Calculated properties

Within DFT-PBEsol, LiFe2ZnAs2(110) surface (space group #51) (5.8 Å film) (remark: doubtful) is found to have a work function of 4.54 eV.

Within PBE+D4, antifluorite Rb2S(111) surface (4.5 Å film) is found to have an ionization energy of 2.82 eV.

Within PBE+D3(BJ), an ultrathin sheet of SnPtSe4 (space group #12) (1 layer) is found to have a mean distance to the nearest neighbour of 2.559 Å, a height between the outermost atoms of 3.040 Å, a lattice constant a of 3.770 Å and a lattice constant b of 6.514 Å.

ordered PtGe0.5Si0.5(010) surface (space group #11) (5.5 Å film) was studied in DFT (LDA), where its density of states within about 0.2 eV of the Fermi level equals 0.492 states/eV per atom.